NiCoTe2 [P-3m1, #164], Sb_Te defect, dopant: Sb, 8.33% | DFT (LDA) | density of states within about 0.4 eV of the Fermi level 0.828 states/eV per atom
AlNb2N3 [C2/m, #12] | DFT-r2SCAN | density of states within about 0.4 eV of the Fermi level 0.314 states/eV per atom
WNbSe3Te [P3m1, #156], Ta_Nb defect, 1/4 substitution | r²SCAN+D3(BJ) (remark: doubtful: the cells may differ in a second way, such as a distortion that only some of them made, so their differences needn't come from the stated change) | density of states within about 0.4 eV of the Fermi level 0.419 states/eV per atom
Co4TiSc [F-43m, #216], Hf_Ti defect, 1/4 substitution | DFT-PBE | density of states within about 0.4 eV of the Fermi level 1.296 states/eV per atom | spin polarisation near the Fermi level -35.38 % | net spin moment of the cell 11.03 μB | largest spin moment on one atom 0.901 μB